According to r2SCAN+rVV10 with HSE06 band edges, P63/mmc Ti2AlN(0001) on Cmc21 BaZnF4(110) (remark: this method failed a lab check: a barrier's change between two metals on one substrate) has an electron barrier of 0.98 eV and a hole barrier of 6.19 eV.